Computed values

Li3 Na1 Se6 Th2 (#12) was studied in HSE06, where its calculated electronic band gap equals 2.2 eV. Within HSE06, Bi6MgO7(PO4)2 (C2) is found to have a calculated electronic band gap of 4.2 eV. Within GW (G0W0@HSE06), zinc-blende InSb (#216) is found to have a calculated electronic band gap of 0.4 eV. As measured, it has a band gap of 0.17 eV (zincblende, 300 K). Within r²SCAN, Au6 Ca3 Zn5 (#59) is found to have a calculated electronic band gap of 0.0 eV.